DFT results

When substitutional Ba on the Al site (Ba_Al) in zinc-blende aluminium phosphide (space group F-43m) is calculated with DD-RSH-CAM (remark: a further charge may be stable; this method missed its lab check), the lowest thermodynamically stable charge state is -1 e.